Simulation summary

[r²SCAN] amorphous 2:1:1 indium-gallium-zinc oxide, O atom (bonded to 2 In and 1 Zn; 2.82 Å from the defect) at an O vacancy holding one H (charge +1; as H on metal; the missing O was bonded to 1 In, 1 Ga and 1 Zn; nearest metals Ga at 1.8 Å, In at 2.3 Å, Zn at 2.6 Å, Ga at 3.3 Å and Zn at 3.5 Å) (remark: not checked against measurements; a learned potential made the glass; without the cell's charged background, about 0.2 eV higher per unit of positive charge; with the core hole its sign may differ): initial-state chemical shift of the O 1s binding energy from its mean in the defect-free film = 0.22 eV, initial-state O 1s core-level binding energy shift relative to the same atom in the defect-free structure = 0.33 eV
[detailed balance with unit sticking on rev-vdW-DF2] Ni(tmeda)Cl2 adsorbed on Ni-terminated δ-Ni2Si(100) (axes b < a < c), tmeda: tetramethylethylenediamine (remark: this method missed its lab check on binding energies): log10 k_des (s⁻¹) at 200 °C = -9.0, log10 k_des (s⁻¹) at 300 °C = -4.4, log10 k_des (s⁻¹) at 400 °C = -1.2
[HSE06] regular Al–O bond near the a-Al2O3/bixbyite In2O3(001) interface, 2.0 Å into the amorphous Al2O3 from interface 2, total charge 0, reaction: Al-O + H2 → Al-H + H-O (remark: one path at one site in one model; may include a change elsewhere in the stack; not checked against measurements): relative energy of the initial state (zero: separated neutral site and H2 gas molecule) = 2.05 eV, TS energy referenced to the separated reactants, neutral site and gas-phase H2 = 2.37 eV, relative energy of the final state (zero: separated neutral site and H2 gas molecule) = 1.76 eV
[ωB97M-V with measured sublimation enthalpies and rev-vdW-DF2's formation energy of the solid] overall reaction 2 Ru(CO)5(g) + 3 SiH3N(CH3)2(g) → Ru2Si3(s) + 3 CH3NCH2(g) + 10 CO(g) + 6 H2(g) (remark: this method missed its lab check): enthalpy of reaction at 298 K = 3.63 eV
[harmonic transition-state theory on RPBE//rev-vdW-DF2] CH3NH* → CH3* + NH* on Si-terminated PtSi(011) (b < a < c): log10 kf(200 °C) in s⁻¹ = -17.0, log10 kf(300 °C) in s⁻¹ = -11.8, log10 kf(400 °C) in s⁻¹ = -8.1
[PBE0-D3(BJ)//ωB97X-D3(BJ)] gas-phase dissociative ionization e⁻ + GeCl2(OtBu) → GeCl2 + OtBu⁺ (rearranged) + 2 e⁻ (remark: not checked against measurements): thermochemical onset at 0 K = 7.64 eV
[r²SCAN] melt-quenched amorphous InGaZnO4 (quench rate 270 K/ps), O atom (bonded to 3 In and 1 Zn; 2.56 Å from the defect) at an O vacancy (charge 0; the missing O was bonded to 1 In, 1 Ga and 2 Zn; nearest metals Zn at 1.7 Å, Zn at 1.7 Å, Ga at 1.7 Å, In at 2.4 Å and In at 3.4 Å) (remark: such values missed their lab check; a learned potential made the glass; includes a lasting rearrangement of the glass): ¹⁷O C_Q = 1.85 MHz, asymmetry parameter of the nuclear quadrupole interaction = 0.62
[ωB97M-V//PBE0-D3(BJ)] gas-phase reaction GaMe2(OEt) → GaHMe2 + MeCHO (remark: not checked against measurements; the saddle lies below the separated products): HTS − H_reactants at 298 K, single step = 128.1 kJ/mol, one-step Gibbs energy of the transition state relative to the reactants at 298 K and 1 bar = 131 kJ/mol, one-step Gibbs energy of the transition state relative to the reactants at 500 K and 1 bar = 132 kJ/mol, one-step Gibbs energy of the transition state relative to the reactants at 700 K and 1 bar = 132 kJ/mol
[rev-vdW-DF2] Ti_Cu in Cu(100) (site depth 1.8 Å): height of Ti relative to the top atomic plane of the clean surface = -1.67 Å, Ti offset from the lattice site = 0.09 Å, Ti–Cu nearest-neighbour distance = 2.55 Å, q_Bader(Ti) = 1.23 e, maximum host-atom displacement Δr_max = 0.12 Å
[r²SCAN with semicore states] amorphous 2:2:1 indium-gallium-zinc oxide, In atom (bonded to 6 O at 2.05 to 2.55 Å), pristine, quenched model 3 (remark: such values missed their lab check, which had only other elements; a learned potential made the glass): ¹¹⁵In nuclear quadrupole coupling constant (C_Q) = -284 MHz
[r²SCAN+rVV10] amorphous TiO2 with 4.1×10¹⁴ OH/cm², reaction MoF6 → MoF5* + F*, supercell area of 1.46 nm² (remark: one patch of a glass that a learned potential made): q_Bader of the reacting O atom at the transition state = -1.09 e, q_Bader of the reacting Ti atom at the transition state = 2.36 e, q_Bader of the reacting Mo atom at the transition state = 3.17 e, q_Bader of the reacting F atom at the transition state = -0.69 e
[transition-state theory on rev-vdW-DF2//r²SCAN+rVV10] bare W(110), tetrakis(dimethylamido)hafnium adsorbed on a full inhibitor layer of pyrrole (bound by pyrrole → C4H4N* + ½ H2; 4.7 per nm²), 1.48 nm² cell (remark: not checked against measurements; with estimated vibrations): Arrhenius activation energy for molecular desorption (250 °C) = 0.79 eV, log10 of the rate constant for non-dissociative desorption in s⁻¹ at 150 °C = 9.6, log10 of the rate constant for non-dissociative desorption in s⁻¹ at 250 °C = 11.5, log10 of the rate constant for non-dissociative desorption in s⁻¹ at 350 °C = 12.7
[r²SCAN+rVV10] Nb(110) with 4.9×10¹⁴ cm⁻² Cl adsorbed on the terrace, etch step *NbOCl + *Cl → NbOCl2(g) (the Nb is an adatom, and takes Cl from the terrace), cell area 1.23 nm² (remark: not checked against measurements): reaction energy with the products still adsorbed = 0.42 eV, reaction energy to the adsorbed product in its lowest form found = 0.20 eV
[scalar-relativistic r²SCAN] isolated system of one neutral scandium atom and one neutral copper atom, minimum-energy electronic state among those found: energy of the HOMO with the atoms 0.2 Å apart = -4.67 eV, energy of the HOMO with the atoms 0.25 Å apart = -3.53 eV, energy of the HOMO with the atoms 0.3 Å apart = -4.24 eV, energy of the HOMO with the atoms 0.35 Å apart = -5.09 eV, energy of the HOMO with the atoms 0.4 Å apart = -5.82 eV, energy of the HOMO with the atoms 0.45 Å apart = -4.78 eV
[r²SCAN on HSE06 geometries] beta-Si3N4, As_N, charge -3, spin 1/2, on the N site with 3 Si at a mean 1.74 Å, about C1 symmetry, nucleus: Si with 3 N at 1.80 to 1.98 Å and 1 As at 2.28 Å, 2.28 Å from the atom with the most spin (remark: this charge is never the stable one): Voronoi spin population of the atom = 0.110 electrons
[r²SCAN+rVV10] trisilylamine adsorbed on a free monolayer of MoS2, with one top S in 16 missing, not dissociated, surface concentration 0.72E14 cm-2: shortest non-bonded adsorbate Si to surface S distance = 3.51 Å
[harmonic transition-state theory on rev-vdW-DF2] the reaction SiHCl2* → SiHCl* + Cl* on Sc/Si-terminated ScSi(010) (axes c < a < b) (remark: this method missed its lab check on barriers; the program warned about an electronic state; no saddle was found on the path; a reactant or product has no intact minimum; further bonds break past the saddle): log10 of the site-normalized backward rate constant in s⁻¹ at unit coverages, 300 °C = 7.3
[r²SCAN-D4/SMD//B3LYP-D4] aqueous cleavage of the Si-Si bond of SiH3-SiH3 (a cluster model of silicon) by water, direct reaction in pure water with 3 more waters included explicitly, no intermediate adduct (remark: this method missed its lab check): largest free energy barrier at 25 °C measured from the reactants or any preceding minimum = 124.6 kJ/mol, log10 of the pseudo-first-order Eyring rate constant per bond in s⁻¹ at 25 °C in pure water = -9.0
[harmonic transition-state theory on RPBE//rev-vdW-DF2] the reaction C2H4* → CH2CH* + H* on Mo(321): log10 kf(200 °C) in s⁻¹ = 8.2, log10 kf(300 °C) in s⁻¹ = 9.2, log10 kf(400 °C) in s⁻¹ = 9.8, log10 of the site-normalized backward rate constant in s⁻¹ at unit coverages, 300 °C = 3.6, log10 of the reactive sticking coefficient at 300 °C = -0.9
[ωB97X-D3(BJ)] intermediate of the gas-phase ligand exchange Ir(acac)(CO)2 + BH3 → IrH(CO)2 + BH2OC(CH3)(CHC(CH3)(O)), singlet, with both the old and the new bonds; acac: acetylacetonate: S − S(separated reactants) at 298 K and 1 bar = -134.4 J/(mol K), Ir–B distance for the extra bond between the two reactants = 2.30 Å, bond order (Mayer) of the additional Ir···B bonding interaction between the reactants = 0.17, Ir–H distance for the extra bond between the two reactants = 1.91 Å, bond order (Mayer) of the additional Ir···H bonding interaction between the reactants = 0.25, Σq_Hirshfeld (atoms of reactant 1) = 0.16 e
[HSE06] Al-for-Hf substitution in a metal-insulator-metal structure (W(001) electrodes, orthorhombic Hf0.5Zr0.5O2), interface 1, orthorhombic Hf0.5Zr0.5O2 side, 3.1 Å from the electrode's outermost atomic plane, site with 6 bonds to O, sheet density 7.5×10¹³ cm⁻² (remark: one site in one model; a hybrid's energy for a metal is a doubtful reference; not checked against measurements): formation energy at the electrode's Fermi level, against fcc Al and hcp Hf = 2.07 eV
[r²SCAN] CaNi2P2 (No. 139) (remark: not checked against measurements): P-p fraction of the projected DOS at the Fermi energy = 30 %, P d-orbital share of the PDOS at EF = 1 %
[transition-state theory on rev-vdW-DF2//r²SCAN+rVV10] Si(100)-(2×1), with one Cl on each dimer atom, (tert-butyl)phosphine adsorbed, 1.18 nm² cell, gas at 10 Pa (remark: not checked against measurements): common logarithm of the fraction of sites occupied by the intact molecule at equilibrium at 250 °C, disregarding reactions = -10.0
[PBE0-D3(BJ)/SMD//B3LYP-D4 with no outer waters] aqueous conversion of [CoF3(H2O)2]⁻ (trigonal bipyramidal, quartet) to [CoF3(H2O)]⁻ (tetrahedral, quartet), equation balanced using liquid H2O (remark: not checked against measurements): ΔG⦵ at 25 °C = -13.7 kJ/mol
[PBEsol] single Ni vacancy at the mixed Ni/Si-terminated NiSi(010) surface (MnP type), unreconstructed (remark: the same calculation in r2SCAN missed its lab check on pure metals' adatoms; its lowest form is Si vacancy plus Ni vacancy plus Si on Ni's site plus Ni adatom; a lower path may exist; a lower form of the defect may exist; this ideal face wouldn't be stable in equilibrium): energy barrier to migration parallel to [100] = 0.53 eV, activation energy Q for [100] diffusion, formation plus migration, at exact stoichiometry and 300 °C = 0.88 eV, ETS − E(lowest metastable state) on the migration path along [100] = 0.50 eV
[r²SCAN+rVV10] clean Ru(0001) surface after uptake of 5.3 S atoms/nm², reaction 1/2 S2(g) → S(surface), cell area 0.76 nm² (remark: this method missed its lab check): ΔEr averaged over coverage from 0 to this value = -3.49 eV, mean differential reaction energy over the coverage step from 4.0 per nm² to this coverage = -2.95 eV
[HSE06] C (No. 227), Cu_C, charge -1, spin 1, about C2v symmetry, nucleus: Cu with 8 C at 1.76 to 2.49 Å, part of the defect and with the most spin (remark: transition-metal guests' couplings missed their lab check; much of the isotropic part may be the PAW potential's error; the orbital term is left out, and may be large): isotropic hyperfine coupling constant a_iso for ⁶³Cu = -111 MHz
[transition-state theory on r²SCAN+rVV10] amorphous SiO2 with 4.1×10¹⁴ OH/cm², reaction WF6 → WF5* + F* at a full inhibitor layer of bis(dimethylamino)dimethylsilane (bound by SiMe2(NMe2)2 + H* → SiC4H12N* + C2H7N; 2.1 per nm²), 1.45 nm² surface unit cell, gas-phase pressure of 10 Pa (remark: not checked against measurements; a product has no bond to the surface, and might desorb; a surface atom is drawn up, over an unknown barrier; an unconfirmed saddle; one patch of a glass that a learned potential made; the product can fall back, so it assumes a further step that takes 1 s; the slab has a lower form; with estimated vibrations): log10 of the site-normalised net rate (s⁻¹) at 250 °C, parallel reactions not considered = -11.3, log10 of the site-normalised net rate (s⁻¹) at 400 °C, parallel reactions not considered = -9.2, log10 of the site-normalised net rate (s⁻¹) at 550 °C, parallel reactions not considered = -9.8
[optB88-vdW//rev-vdW-DF2] adsorbed SiH3N(CH3)2 on the Si-terminated (111) surface of CoSi2 at a preadsorbed Si coverage of 16.1 atoms nm⁻², A = 1.12 nm² (remark: the same calculation in rev-vdW-DF2 missed its lab check on clean surfaces): adsorption energy (negative values indicate binding) = -0.82 eV, shift in adsorption energy vs. the clean surface (positive if weaker) = 0.22 eV
[ωB97M-V/SMD//B3LYP-D4 with no outer waters] [SiO2(OH)2]²⁻(aq), tetrahedral geometry, singlet state: Si–O(oxo) WBI = 1.00, Wiberg index W_Si–OH = 0.59
[RPBE//r²SCAN+rVV10] H-terminated 4H-SiC(000-1) (one H per surface C atom), etch step (*Si)3CH + H2O(g) → (*Si)3C(OH) + H2(g) (H2O replacing H), in-plane cell area of 0.98 nm² (remark: not checked against measurements; on the hexagonally stacked one of this polytype's two terraces): initial-state adsorption energy Ead (negative for binding) = 0.05 eV, E(separated products) − E(separated reactants) = 1.58 eV, relative energy of the adsorbed product state (separated reactants = 0) = 1.58 eV, desorption energy of the gas-phase product = 0.00 eV
[RPBE//r²SCAN+rVV10] amorphous HfO2 with 6.7 OH per nm², after replacing 1.7 OH per nm² by Cl, reaction OH(surface) + 1/2 Cl2(g) → Cl(surface) + 1/2 O2(g) + 1/2 H2(g), 1.20 nm² cell (remark: not checked against measurements; a rebuilt layer, which a real surface needn't reach; one patch of a glass that a learned potential made): ΔEr averaged over coverage from 0 to this value = 0.95 eV